* rutile tin dioxide (#136), Ga–Nb complex (Ga_Sn–Nb_Sn), charge +1, spin 1/2, about Cs symmetry, nucleus: Sn with 6 O at 2.02 to 2.21 Å, 2.21 Å from the atom with the most spin, mean of 2 alike: r2SCAN on HSE06 geometries (remark: the isotropic part lacks core polarization) isotropic ¹¹⁹Sn hyperfine coupling a 117 MHz, axial ¹¹⁹Sn hyperfine coupling b (A∥ = a + 2b) 5.17 MHz
* baddeleyite-type hafnium oxide, Nb–Sn complex (Nb_Hf–Sn_Hf), charge 0, spin 1/2, about C1 symmetry, nucleus: Sn with 7 O at 2.03 to 2.36 Å, part of the defect, 3.4 Å from the atom with the most spin: DD-PBE0 on HSE06 geometries (remark: the isotropic part lacks core polarization) isotropic ¹¹⁹Sn hyperfine coupling a -1294 MHz, axial ¹¹⁹Sn hyperfine coupling b (A∥ = a + 2b) -10.3 MHz